First-principles data

With r2SCAN+rVV10, we obtain for Ag2Bi2SeS3 (Imm2) a ΔH_f of -0.3 eV atom⁻¹.